Simulation summary

[SCAN] YTaB4 [P6/mmm, No. 191]: density of states within about 0.2 eV of the Fermi level = 0.146 states/eV per atom
[rev-vdW-DF2] ordered Mg0.2Hg0.8Se [R3m, No. 160]: formation energy = -0.4 eV per atom
[AM05] CsInSe [C2/m, No. 12]: formation energy = -0.7 eV per atom
[DFT-LDA] Rh4Cu [I4/m, No. 87]: density of states within about 0.4 eV of the Fermi level = 1.311 states/eV per atom
[r2SCAN meta-GGA] Mg2ZnO3 [I4/mmm], +1.2% uniaxial strain along [110]: mean lattice thermal conductivity at 300 K = 20.03 W/(m K), lattice thermal conductivity across the c axis at 300 K = 22.89 W/(m K), mean lattice thermal conductivity at 300 K with a single isotope of each element = 20.64 W/(m K)
[r2SCAN+rVV10] Pt2CuZn5 [I4/mmm]: density of states within about 0.2 eV of the Fermi level = 0.296 states/eV per atom
[TM] Ta3Ni [Pm-3n, No. 223], lattice fixed to that of Ta3Pd: theoretical band gap = 0.0 eV
[r2SCAN meta-GGA] TiPtSi [F-43m, No. 216], pressurized to 8 GPa: volume = 16 Å³ per atom
[GW (G₀W₀@HSE06)] HfSnS4 [P3m1, No. 156], +0.75% (0001) biaxial strain: theoretical band gap = 2.3 eV
[HSE06 hybrid DFT] In2Ga5N7 [I-4m2, No. 119]: theoretical band gap = 1.9 eV
[PET-OMAD-S (machine-learned potential)] Sc4AgAl3 [Pmmm]: lowest optical phonon at the zone centre (negative if imaginary) = 21.82 cm⁻¹
[HSE06 hybrid DFT] ordered Cd0.2Hg0.2Zn0.6S [R3m, No. 160]: theoretical band gap = 1.9 eV
[PBEsol on HSE06 bands with spin–orbit coupling] Mg3BN3 [P4/mmm, No. 123], +1.6% (001) biaxial strain: electron mobility at 300 K (mean over directions) = 161.4 cm²/(V s), electron mobility at 300 K (in the strained plane, on average) = 193.5 cm²/(V s), electron mobility at 300 K (normal to the strained plane) = 97.38 cm²/(V s)
[DFT (PBEsol)] CsScHgBr6 [P312, No. 149], pressurized to 1 GPa: volume = 35 Å³ per atom
[PET-MAD-S 1.6 (machine-learned potential)] KMgBi [P4/nmm, No. 129], pressurized to 2 GPa (remark: without LO-TO splitting): highest zone-center phonon = 293 cm⁻¹
[r2SCAN meta-GGA] Hg3SSe2 [Imm2, No. 44] (remark: without LO-TO splitting): highest zone-center phonon = 245 cm⁻¹